* hydrogen-terminated Si(001)-2×1 surface, in-plane strain −3.0% (positive = tensile), neutral P atom on Si's site, surface cell area 2.22 nm²: r²SCAN+rVV10 average P–host bond length for P in the sixth atomic layer 2.31 Å, mean length of the P atom's bonds to the host (in the ninth atomic layer) 2.31 Å, mean length of the P atom's bonds to the host (in the top atomic layer, without that site's H) 2.30 Å
* clean GaAs(111)A-2×2, neutral P atom on As's site, 1.66 nm² cell: r²SCAN+rVV10 mean length of the P atom's bonds to the host (in the second atomic layer (a fourfold site)) 2.41 Å, mean length of the P atom's bonds to the host (in the second atomic layer (a threefold site)) 2.33 Å, mean length of the P atom's bonds to the host (in the fourth atomic layer) 2.38 Å, average P–host bond length for P in the sixth atomic layer 2.37 Å
* clean As-terminated Si(001)-(2×1), neutral P atom on Si's site, surface cell area 2.36 nm²: r²SCAN+rVV10 mean length of the P atom's bonds to the host (in the ninth atomic layer) 2.35 Å